DFT results

Q: What does PBE+D3(BJ) give for a sheet of NbS2 in P63mc (2 layers)?
A: The work function is 5.4 eV.

Task: estimate the PBE result for a two-dimensional structure of HfZrTa2Se8.
Answer: work function 4.8 eV

Q: What does PBEsol give for the (10-11) facet of PtTe in R-3m (10.1 Å film)?
A: The work function is 4.8 eV.

Task: estimate the HSE06 result for a two-dimensional structure of Y3ICl2.
Answer: work function 4.5 eV

Task: estimate the r²SCAN result for the (3 1 1) facet of ThB6 in Pm-3m (4.9 Å film).
Answer: work function 4.2 eV
Experiment gives ThB6 (Pm-3m) a work function of 2.92 eV (Richardson constant 0.3 A/cm2K2).

Task: estimate the WC result for the (11-20) facet of theta-TaN in P-6m2 (10.2 Å film).
Answer: work function 4.5 eV
In experiments on TaN (phase not stated), the work function is 4.3 eV (film, approximate, gate metal).

Task: estimate the PBEsol result for the (1 0 0) facet of TiNbO4 in I-4m2 (3.9 Å film).
Answer: work function 4.0 eV

Task: estimate the BLYP result for a (100)-oriented film of NiPt (about 9 Å thick ({111} on the underlying cubic axes)).
Answer: work function 4.9 eV

Task: estimate the PBE result for the (0 1 0) facet of CoAuSi2 in Pmc21 (6.0 Å film).
Answer: work function 4.4 eV

Task: estimate the RPBE+D3 result for the (1 0 0) facet of CaBe2Ge2 in P4/nmm (7.9 Å film).
Answer: work function 3.8 eV

Task: estimate the revPBE+SOC result for a (010) film of WMoSi4 (about 8 Å thick ({001} on the underlying tetragonal axes)).
Answer: work function 4.4 eV

Task: estimate the r2SCAN+rVV10 result for the (0 1 0) facet of Fe3CoPdNi in Amm2 (7.4 Å film).
Answer: work function 4.6 eV

Task: estimate the LDA result for the (0001) facet of hcp Fe (7.7 Å film) (remark: doubtful).
Answer: work function 5.1 eV
In experiments on Fe (Im-3m), the work function is 4.31 eV (polycrystal).

Q: What does PBE give for the (11-20) facet of ZrWC in P3m1 (6.2 Å film)?
A: The work function is 3.2 eV.

Task: estimate the PBE result for the (1 0 0) facet of TaNbP2 in Imm2 (8.3 Å film).
Answer: work function 4.7 eV

Q: What does WC give for the (11-20) facet of ScVC2 in R-3m (6.1 Å film)?
A: The work function is 3.2 eV.

Q: What does PW91 give for the (0 0 1) facet of wilkmanite (Ni3Se4) in C2/m (5.3 Å film)?
A: The work function is 5.2 eV.

Q: What does PBE give for a (100) film of TiIrSi2 (about 8 Å thick (on the ordered crystal's own axes), with Ru for the outermost Ir)?
A: The work function is 4.7 eV.

Task: estimate the PBEsol result for the (11-20) facet of ZrTiC2 in R-3m (6.4 Å film).
Answer: work function 3.4 eV

Q: What does PBE give for the (1 0 0) facet of RuCuAl4 in I422 (12.0 Å film)?
A: The work function is 4.1 eV.

Task: estimate the PBEsol result for the (0 0 1) facet of W2Mo in I4/mmm (14.2 Å film).
Answer: work function 4.2 eV

Task: estimate the r²SCAN result for the (10-10) facet of anti-NiAs-type NbN (7.7 Å film).
Answer: work function 3.6 eV
When NbN (phase not stated) is measured, the work function is 3.92 eV.

Task: estimate the optB88-vdW result for a neutral V_Te center (site 2 of 3) in a sheet of Bi2Sb2S3Te3 (20-atom cell) (remark: doubtful).
Answer: work function 5.5 eV

Task: estimate the WC result for the (1 1 0) facet of TaC in F-43m (5.1 Å film).
Answer: work function 3.9 eV
In experiments on TaC (Fm-3m), the work function is 3.8 eV.

Q: What does rev-vdW-DF2 give for a (111) film of PdAl2 (about 14 Å thick, with Sc for the outermost Al)?
A: The work function is 3.0 eV.

Q: What does rev-vdW-DF2 give for a two-dimensional structure of GeSb2Se4 in R3m (2 layers) (remark: doubtful)?
A: The work function is 5.8 eV.

Q: What does PBE give for the (1 0 0) facet of rutile-type WO2 (7.5 Å film)?
A: The work function is 6.0 eV.
Experimentally, WO2 (P21/c) has a work function of 4.95 eV.

Q: What does PBEsol give for the (0001) surface of hexagonal diamond Sn in P63/mmc (11.4 Å film, hydrogen-capped)?
A: The work function is 4.4 eV.

Task: estimate the PBE result for the (100) surface of IrNiGe2 in Pmn21 (7.3 Å film).
Answer: work function 4.6 eV

Task: estimate the PBE result for a neutral Li vacancy in a sheet of Li2ReCl6 (36-atom cell).
Answer: work function 6.4 eV

Task: estimate the PBE result for the (1 0 0) facet of TaVP2 in Imm2 (9.6 Å film).
Answer: work function 4.7 eV

Q: What does rev-vdW-DF2 give for the (11-20) facet of MoWN2 in P-6m2 (5.7 Å film)?
A: The work function is 4.7 eV.